Ta2O5 [Cmmm], +5.4% shear strain between [100] and [010]; rev-vdW-DF2; strain energy 1.785 meV atom⁻¹; shear stress 0.857 GPa
AgGaCl3Br [P1], +2% uniaxial strain along [100]; DFT (PBEsol) (remark: without LO-TO splitting); highest phonon wavenumber at q = 0 (without LO–TO splitting) 353 cm^-1
TaCuPtPd [I-4m2]; DFT (PBEsol); C13 200.6 GPa; C33 332.4 GPa; C44 102.8 GPa; polarization-averaged intraband plasma energy 4.002 eV; unscreened plasma energy in the basal plane 4.595 eV; unscreened plasma frequency along c 2.412 eV
NiRh2Al3 [P-3m1]; DFT-LDA; density of states N(E) averaged over approximately EF ± 0.2 eV 0.608 states/eV per atom
HfPd2 [Fddd]; hybrid DFT (HSE06); density of states N(E) averaged over approximately EF ± 0.2 eV 0.169 states/eV per atom
Mn2PtGe [P4/mmm]; DFT (PBEsol); wavenumber of the lowest-lying optical phonon at the Brillouin zone centre (negative if imaginary) 132.4 cm^-1
RhNiAl2 [Cmmm]; DFT (PBEsol); bulk modulus B0 190 GPa
Cd2SnSiAs4 [I-4]; WC (remark: doubtful: it includes the strain energy of another functional's geometry); ΔEf -0.09 eV/atom